Computed values

Crystal, System, Method, Bader charge of the reacting C atom at the transition state [e], Bader charge of the reacting H atom at the transition state [e]
Ru(0001) with a (2×2) overlayer of 0.25 ML O in hcp hollow sites, "reaction Ru(EtCp)2 → C14H17Ru* + H* (by C-H scission, on the surface's metal atoms; Ru(EtCp)2 = bis(ethylcyclopentadienyl)ruthenium) at a full inhibitor layer of aniline (bound by aniline → C6H6N* + ½ H2; 4.0 per nm²), A = 1.76 nm² per cell", r2SCAN+rVV10, -0.15, -0.05